Simulation summary

Within DD-PBE0 on HSE06 geometries, an oxygen vacancy defect paired with hafnium-site magnesium in hafnium zirconate (HfZrO4) (Pc, no. 7) (polar orthorhombic phase, Hf and Zr in alternate (001) planes, charge +1, spin 1/2, on the O site with 2 Hf and 1 Zr at a mean 2.11 Å, about C1 symmetry, nucleus: Zr with 7 O at 2.10 to 2.22 Å, 2.15 Å from the atom with the most spin) (remark: this charge is never the stable one; the isotropic part is numerically unsure by about 3 MHz; the isotropic part lacks core polarization) is found to have an a_iso(⁹¹Zr) of 12.6 MHz. Within ωB97M-V//ωB97X-D3(BJ), the gas-phase dissociative electron attachment e⁻ + ScCp2Br → ScCpBr⁻ + Cp (remark: not checked against measurements; a ground state's spin is unsure) is found to have a thermodynamic energy threshold E_thr at 0 K of 3.63 eV. The reaction SiCl4(g) → SiCl3* + Cl* (dissociative adsorption) at two neighbouring top atoms (bare Si and bare Si) on otherwise H-passivated 4H-SiC(0001) (0.98 nm² simulation cell) was studied in r2SCAN+rVV10 (remark: its electronic state is in doubt), where its ZPE correction to the reaction energy, separated reactants → product equals 0.04 eV. A Zn atom (bonded to 4 O; 3.01 Å from the defect) at an O vacancy holding one H (charge -1; as H on metal; the missing O was bonded to 5 Zn; nearest metals Zn at 2.0 Å, Zn at 2.0 Å, Zn at 2.2 Å, Zn at 2.4 Å and Zn at 2.5 Å) in amorphous Ga-Zn oxide (Ga:Zn = 1:5) was studied in LAK on r2SCAN geometries (remark: such values missed their lab check; a learned potential made the glass; it may ionize in a larger cell; metals trap two of the electrons, and in HSE06 such forms are almost never as stable as charge +1), where its electric quadrupole interaction constant C_Q(⁶⁷Zn) equals 33.6 MHz. Within rev-vdW-DF2//r2SCAN+rVV10, the reaction Cu* + Cl* + 2 CNCH3(g) → Cu vacancy + CuCl(CNCH3)2(g) at a top Cu atom (originally bonded to 3 Cl) on CuCl(110) (in-plane supercell area: 1.60 nm2) (remark: not checked against measurements; the whole slab distorted, so it may not be the real surface) is found to have an overall reaction energy, normalized per atom removed of -0.54 eV. A Cl atom (bonded to Si of the surface) of reacted TiCl4 (split into Cl3Ti (on Ge and Si) and Cl (on Si)) on p(2×2) asymmetric-dimer phase of clean Si0.5Ge0.5(100) (adsorbate coverage of 0.82 per nm²) was studied in r2SCAN ΔSCF on r2SCAN+rVV10 geometries (remark: its lab check passed, but had no case like this; one random arrangement of the alloy; other products may be lower), where its EB(Cl 2p3/2) (adsorbate-free surface E_vac = 0, calibrated to one experimental line) equals 203.65 eV. Within optB88-vdW on rev-vdW-DF2 geometries, an ordered monolayer of the alcohol C10H5F17O (R-OH → RO* + ½ H2, R = 1H,1H,2H,2H-perfluorodecyl) on clean tantalum (110) surface (remark: this kind of calculation missed its lab check) is found to have a grafting density giving the lowest per-molecule energy (of 2.61, 3.26 and 3.72) of 3.26 molecules/nm². Within HSE06 hybrid DFT, the bismuth–vacancy pair (E center) in germanium (Ge) (at the measured lattice, charge 0, spin 1/2, about Cs symmetry, nucleus: Ge with 4 Ge at 2.44 to 2.46 Å, 4.18 Å from the atom with the most spin, mean of 2 alike) (remark: probably depends on the cell's size; sensitive to the k-mesh; rough, as it's sensitive to the k-mesh; the isotropic part lacks core polarization) is found to have an isotropic component of the germanium-73 hyperfine tensor of -4.17 MHz and a b(⁷³Ge) (hyperfine tensor with A∥ = a + 2b) of -1.26 MHz. An N dangling bond (backed by two Si) with added F (charge 0; 3.7 Å into the amorphous Si4O5N2 from the interface; nearest its centre are F at 0.7 Å, N at 0.7 Å and Si at 2.1 Å) in a stack of Si4O5N2-on-silicon system with (001) substrate orientation was studied in PBEsol on HSE06 geometries (remark: atoms' shifts narrowly missed their lab check; one small model of the interface), where its initial-state O 1s binding energy shift due to the defect, for a single atom 3.0 Å from the defect centre equals 0.09 eV, its initial-state O 1s binding energy shift due to the defect, for a single atom 3.2 Å from the defect centre equals 0.19 eV, its initial-state O 1s binding energy shift due to the defect, for a single atom 3.3 Å from the defect centre equals -0.18 eV, its initial-state Si 2p binding energy shift due to the defect, for a single atom 3.4 Å from the defect centre equals 0.05 eV, its initial-state O 1s binding energy shift due to the defect, for a single atom 3.4 Å from the defect centre equals 0.03 eV and its initial-state N 1s binding energy shift due to the defect, for a single atom 3.4 Å from the defect centre equals 0.27 eV. Within RPBE//rev-vdW-DF2, CH3CH2NH2 adsorbed on the Co/Si termination of CoSi2(110) (remark: the same calculation in rev-vdW-DF2 missed its lab check) is found to have an Ead (negative = bound) of -0.56 eV and a formation energy relative to CH4(g), NH3(g) and H2(g) of 1.29 eV. The removal of one surface atom as AuCl(g) on bare Au(100) following chlorine adsorption, 0.7 × 10¹⁴ cm⁻² Cl added (in-plane supercell area: 1.34 nm2) was studied in rev-vdW-DF2//r2SCAN+rVV10 (remark: not checked against measurements; an upper bound), where its ΔE_rem (minimum over sites found, any ligands supplied by the surface) equals 3.45 eV. Within r2SCAN meta-GGA, an O atom (bonded to 2 Ga and 2 Zn; to 2 Ga and 1 Zn without the defect; 3.69 Å from the defect) at an O vacancy (charge +2; the missing O was bonded to 1 In and 2 Ga; nearest metals In at 2.3 Å, Ga at 2.3 Å, Ga at 2.4 Å, In at 2.9 Å and In at 3.4 Å) in amorphous oxide with a metal composition of In:Ga:Zn = 3:2:1 (remark: such values missed their lab check; a learned potential made the glass; includes a lasting rearrangement of the glass) is found to have a ¹⁷O quadrupolar coupling constant C_Q of 2.81 MHz and an asymmetry parameter of the nuclear quadrupole interaction of 0.37. Within rev-vdW-DF2, the reaction Al(C2H5)2(hfac)* → Al(C2H5)(hfac)* + C2H5* on Al/Cu-terminated θ-CuAl2(101) (hfac: hexafluoroacetylacetonate) (remark: this method missed its lab check; an earlier saddle may be higher; further bonds break past the saddle) is found to have an Ea from the adsorbed reactant of 0.42 eV and a saddle-point energy with respect to the gaseous reactant of -1.41 eV. Within harmonic transition-state theory on optB88-vdW//rev-vdW-DF2, CH3N(CH3)NH* → CH3N(CH2)NH* + H* on Pt(111) (remark: the same calculation in rev-vdW-DF2 missed its lab check on barriers; the barrier may be too low, as DFT didn't follow the whole path) is found to have a log10 k_fwd (s⁻¹) at 200 °C of 6.3, a log10 k_fwd (s⁻¹) at 300 °C of 7.8, a log10 k_fwd (s⁻¹) at 400 °C of 8.9 and a common logarithm of the rate constant of the back reaction in s⁻¹ per site, at 300 °C and unit coverages of 7.9. The recoil ejection of RuO from the surface of initially clean Ru(10-10) with 13.1 O atoms added per nm² (10.74 eV outward recoil normal to the surface applied to all of RuO including shared ligands, one trajectory, 8 Ru-Ru, 2 Ru-O, 2 O-Ru bonds to the surface, Ru 1.59 Å below the highest atom, A = 0.92 nm², T = 0 K) was studied in r2SCAN molecular dynamics, where its spin magnetic moment within the atom-centered spheres of the RuO at 146.07 fs into the trajectory equals 3.35 μ_B and its spin magnetic moment within the atom-centered spheres of the RuO at 200.06 fs into the trajectory equals 3.36 μ_B. Within LAK ΔSCF on r2SCAN geometries, a Ga atom (neighbours O at 1.83, 1.83 and 1.84 Å; H at 1.57 Å; nearest metal In at 3.21 Å; 1.58 Å from the defect) at interstitial H (charge -1; as H on metal; nearest metals Ga at 1.6 Å, In at 2.1 Å, In at 2.6 Å, In at 3.2 Å and In at 3.5 Å) in amorphous In-Ga oxide (In:Ga = 2:1) (remark: not checked against measurements; a learned potential made the glass; usually not the lowest form at this charge; without the cell's charged background, about 0.2 eV higher per unit of positive charge) is found to have a ΔEB(Ga 2p) with respect to the pristine-film Ga average of -0.45 eV. Ru(CH3)Cl3 adsorbed on Al/Ru-terminated RuAl(110) was studied in rev-vdW-DF2, where its net Bader charge of the adsorbate equals -1.42 e, its work-function difference between the surface with and without the adsorbate, one adsorbate per 1.01 nm² equals 0.19 eV and its highest adsorbate normal-mode frequency (harmonic approximation) equals 3010 cm⁻¹. Within r2SCAN+rVV10, a Cl atom (bonded to Ti, and to 2 Co of the surface; one of 2 alike) of intact adsorbed TiCl4 on bare Co(0001) surface (adsorbate coverage of 1.19 per nm²) is found to have a d_Cl-Ti of 2.44 Å, a chlorine–cobalt bond distance to the surface of 2.45 Å and a height h above the top non-H atom of the adsorbate-free slab of 2.2 Å. Within r2SCAN on HSE06 geometries, lanthanum-site tin in hexagonal lanthanum(III) oxide (charge 0, spin 1/2, about C3v symmetry, nucleus: O with 5 La at 2.42 to 2.83 Å, 3.21 Å from the atom with the most spin, mean of 3 alike) (remark: this charge is never the stable one; in a test radical the isotropic part was over 25% off the all-electron value) is found to have an isotropic hyperfine interaction with the oxygen-17 nucleus of -14.6 MHz and an anisotropic part b of the ¹⁷O hyperfine interaction (A∥ = a_iso + 2b) of -4.65 MHz. Si-Si scission by HF2⁻(aq) (Si model cluster: Si(SiH3)(OH)2-SiH3) (explicit solvation by 2 further H2O, 1 mol dm⁻³ etchant, by an associative mechanism) was studied in ωB97M-V/SMD//B3LYP-D4 (remark: this method missed its lab check), where its gas-phase electronic contribution to ΔG‡ at 25 °C equals -66.2 kJ/mol, its continuum solvation term of the activation Gibbs energy ΔG‡ at 25 °C equals 60.2 kJ/mol, its contribution of the zero-point energy change to the free energy of activation at 25 °C equals 7.5 kJ/mol, its thermal contribution to the activation enthalpy (excluding zero-point energy) at 25 °C equals 0.1 kJ/mol and its ΔG‡ − ΔH‡ at 25 °C (entropic term, −TΔS‡) equals 50.1 kJ/mol. Within PBEsol ΔSCF on r2SCAN geometries, a zirconium vacancy defect paired with zirconium-site tantalum in monoclinic zirconium oxide (P21/c, no. 14) (charge -3, atom: Ta with 7 O at 1.84 to 2.35 Å, part of the defect) (remark: such values missed their lab check, which had only other elements; the frozen core may make Ta's shifts 10 to 20% too large) is found to have a Ta 4f binding energy minus that of tantalum substituting for zirconium in charge state +1 of -1.04 eV. Gallium-site zinc paired with gallium-site titanium in monoclinic gallia (charge +1, spin 1/2, on the Ga site with 4 O at a mean 1.84 Å and the Ga site with 6 O at a mean 2.00 Å, about C1 symmetry, nucleus: Ga with 4 O at 1.81 to 1.91 Å, 1.91 Å from the atom with the most spin) was studied in DD-PBE0 on HSE06 geometries (remark: the isotropic part lacks core polarization), where its isotropic hf interaction constant a of ⁶⁹Ga equals -64.2 MHz and its b(⁶⁹Ga) (axial hf term, A∥ = a + 2b) equals -1.03 MHz. Within HSE06 ΔSCF on r2SCAN+rVV10 geometries, a surface O atom (bonded to Si, and to Co of the adsorbate; 0.3 Å below the adsorbate-free surface's top heavy atom) beside the adsorbed product of the step O-Co(C5H5)* + HCOOH → O-Co(O2CH)* + CpH (earlier: CoCp2 binds at O-H and loses Cp as CpH) on α-cristobalite SiO2(101) surface with 4.9 single silanol groups per nm² (adsorbate coverage of 0.61 per nm²) (remark: its lab check passed, but had no case like this; the product may have lower forms) is found to have an EB(O 1s) (adsorbate-free surface E_vac = 0, calibrated to one experimental line) of 536.17 eV and a binding energy offset of the oxygen 1s photoemission peak from the substrate's own peak of -1.78 eV. Within RPBE//rev-vdW-DF2, SiH2I2(ad) → SiHI2(ad) + H(ad) on RuSi(110) (CsCl prototype, Ru/Si-terminated) with PF3 precoverage 3.1 nm⁻² (periodic surface cell of 0.97 square nanometres) is found to have an Ea,rev (from separately adsorbed products) of 1.01 eV and a saddle-point energy with respect to the gaseous reactant of 1.04 eV. Within PBEsol ΔSCF on r2SCAN+rVV10 geometries, a C atom (bonded to H, 2 C and Sc, and to Cu of the surface) of intact adsorbed ScCp3 on bare Cu(111) surface (adsorbate coverage of 1.14 per nm²) (remark: not checked against measurements; partly dissociated, with a bond stretched by over 18%) is found to have a core-level C 1s binding-energy shift (relative to C bonded to H, 2 C and Sc in gaseous ScCp3, after adding the adsorbate-free surface's work function) of -0.58 eV. Within optB88-vdW//rev-vdW-DF2, the reaction Ni(CH2CHCH2)(Cp)* → Ni(CH2CHCH2)* + (Cp)* on Ni/Si-terminated NiSi(111) precovered with 2.6 H per nm² (1.16 nm² cell) (remark: the same calculation in rev-vdW-DF2 missed its lab check on clean surfaces' barriers; the barrier may be too high, as the path starts above the reactants' lowest state; the layer rearranges into a higher form than its reference, and a lower one may exist; DFT didn't follow the whole path) is found to have a saddle-point energy with respect to the gaseous reactant of -0.75 eV. Within r2SCAN+rVV10//rev-vdW-DF2, the reaction Si3H8* → SiH3SiH2SiH2* + H* on Si-terminated PtSi(011) (axes b < a < c) precovered with 6.3 Cl per nm² (1.58 nm² cell) (remark: the same calculation in rev-vdW-DF2 missed its lab check on clean surfaces' barriers; the surface itself rearranges) is found to have an Ea from the adsorbed reactant of 0.85 eV, an Ea,rev (from separately adsorbed products) of 0.78 eV and a saddle-point energy with respect to the gaseous reactant of 0.48 eV. the gas-phase ion-pair formation e⁻ + Zr(OMe)4(OMe2) → Zr(OMe)4⁻ + Me2O⁺ + e⁻ was studied in B2GP-PLYP-D3(BJ)//ωB97X-D3(BJ) (remark: not checked against measurements), where its thermodynamic energy threshold E_thr at 0 K equals 10.92 eV. the gas-phase abstraction Ti(CH3CH(CH3)O)4 + CH3 → Ti(CH3CH(CH3)O)3(CH3C(CH3)O) + CH4 was studied in r2SCAN-D4//ωB97X-D3(BJ) (remark: the same calculation in ωB97M-V missed its lab check on activation energies), where its enthalpy of the doublet transition state relative to the separated reactants at 298 K equals 8.1 kJ/mol. Within HISS, a sulfur vacancy defect in cubic zinc(II) sulfide (total magnetization (μB): 0 for q = +2, 1 for q = +1) (remark: one charge is never the lowest (negative U); such values missed their lab check) is found to have a vertical emission energy for radiative electron capture at charge state +2 of 0.57 eV, a vertical optical transition energy for electron ionization at q = +1 of 2.58 eV, a vertical emission energy for radiative capture of a hole by the defect in charge state +1 of 1.34 eV and a vertical photoionization energy for hole emission from charge state +2 of 3.35 eV. Within r2SCAN with a full core hole, an O atom (neighbours Ga at 1.81 Å (which has 4 O), Zn at 1.84 Å (4 O), Zn at 1.95 Å (4 O)) in amorphous Ga-Zn oxide (Ga:Zn = 2:1) (defect-free, quenched sample 5, 1 eV broadening, energy scale calibrated to ZnO's measured peak) (remark: such values missed their lab check; a learned potential made the glass) is found to have an O K-edge absorption threshold (taken at a cross-section of 0.25 Mb) of 532.57 eV, a spectral centroid Ec of the oxygen K-edge absorption in the range 528 to 548 eV of 538.79 eV, an O K-edge XAS peak position (1st of 3 peaks) of 535.7 eV, an O K-edge absorption peak energy (2nd of 3 peaks) of 541.4 eV and an O K-edge XAS peak energy E_peak (3rd of 3) of 543.9 eV. Within harmonic transition-state theory on RPBE//rev-vdW-DF2, cyclo[CH(SiH3)CHCHCHCH]* → cyclo[CH(SiH2)CHCHCHCH]* + H* on the Si-terminated ZrSi2(021) surface (axes c < a < b) (remark: the barrier may be too low, as DFT didn't follow the whole path) is found to have a log10 k_fwd (s⁻¹) at 200 °C of 5.3, a log10 k_fwd (s⁻¹) at 300 °C of 6.5, a log10 k_fwd (s⁻¹) at 400 °C of 7.3, a common logarithm of the rate constant of the back reaction in s⁻¹ per site, at 300 °C and unit coverages of 1.0 and a base-10 logarithm of the reactive sticking coefficient at 300 °C of -11.9.